At the vdW-DF3-opt2 level, a monoclinic Mg2Cd2ZnS5(0 1 0) slab (Cm, #8) (8.0 Å thick layer) shows an electron affinity of 4.09 eV.
According to rVV10, P substituting for S (site 2 of 5) in W2MoS5Te (P3m1) (1 in 20) has a calculated widest gap near the Fermi level of 0.287 eV and a calculated gap between filled and empty levels of 0.000 eV.
According to PET-OMat-S (machine-learned potential), a neutral arsenic vacancy (site 3 of 4) in tetragonal In5Al2As7 (I-4m2, #119) (28-atom host supercell, chemical potentials taken from the elemental phases) has a formation energy of 2.61 eV.
At the r²SCAN level, a neutral Au vacancy (site 3 of 3) in HfAu5 (C2/m) (36-atom cell, Au-rich) shows a formation energy of 0.94 eV.
At the r²SCAN level, a neutral rhodium vacancy (site 1 of 4) in tetragonal MnFe2Rh9 (P4/mmm, #123) (48-atom supercell) (remark: not the ground state) shows a density of states within about 0.4 eV of the Fermi level of 1.117 states/eV per atom, a spin polarisation near the Fermi level of 11.92 % and a largest spin moment on one atom of 3.947 μB.
According to r²SCAN, the (101) surface of ZnAl2Se4 (I-42m) (4.9 Å film) has an ionization potential of 6.45 eV.
At the r²SCAN level, a neutral boron interstitial in tetragonal SrNiGa3 (I4mm, #107) (25-atom supercell) shows a largest shift of a host atom of 0.467 Å.
According to TM, an orthorhombic SrHN(0 0 1) slab (Cmcm, #63) (13.6 Å thick layer) has a surface energy of 0.43 J/m².